DFT results

formula & symmetry & case & functional & remark & result \\
\hline
InGaZnO$_4$ (IGZO) & P2/m & W$_{In}$–Va$_{Zn}$ center, Ga and Zn ordered in rows, charge +1, on the In site with 6 O at 2.17 to 2.23 Å, atom: O with 1 W at 1.82 Å and 2 In at 2.24 to 2.28 Å, 1.8 Å from the defect & PBEsol ΔSCF on r2SCAN geometries & such values missed their lab check & O 1s core-level shift relative to the same site in the perfect crystal 0.95 eV; O 1s XPS chemical shift vs. the mean of all oxygen sites in the defect-free crystal 0.72 eV \\
disordered RuO$_2$ adlayer on Ru(0001) with surface OH coverage of 3.8 per nm² (model of native RuOx on Ru) & - & reaction O-H* + HfCl4 → O-HfCl3* + HCl, in-plane cell area 1.57 nm², pressure of the gas 10 Pa & transition-state theory on r2SCAN+rVV10 & this method missed its lab check on sticking probabilities; a structure isn't fully relaxed; includes a change of the surface's moments; one patch of a glass that a learned potential made; with estimated vibrations & k$_B$ T² d ln k/dT for the reaction from the adsorbed state at 250 °C 1.09 eV; log10 of the frequency factor for reaction of the adsorbed molecule in s⁻¹ at 250 °C 11.8; base-10 logarithm of the unimolecular rate constant from the adsorbed state in s⁻¹ at 250 °C 1.3 \\